First-principles data

r²SCAN predicts that a (10-10)-oriented GdPdSb surface (space group P6_3mc, #186) (top layer a half layer of Gd, then PdSb) has a local magnetic moment of the topmost Gd atoms of 7.08 μB.
r²SCAN predicts that a (101)-oriented Mn3Co4Ge surface (space group I4/mmm, #139) (top layer a half layer of Ge, then Co) has a local magnetic moment of the topmost Mn atoms of 3.60 μB.
HSE06 gives the Ti–Be complex (Ti(Ga)–Be(Ga)) in beta-Ga2O3 (remark: the host may rearrange around Be_Ga–Ti_Ga(+2)) a binding energy Eb (Fermi level at the host's own trapped hole's level, positive = bound) of -0.17 eV.
r2SCAN with HSE06 band edges predicts that La on Ba's site in tetragonal BaTiO3 (space group P4mm) (remark: further charges may be stable; By its imaginary polar vibration the perfect crystal would distort at 0 K, and these numbers are for the undistorted form) has a donor ionization energy (+1/0) of 0.00 eV.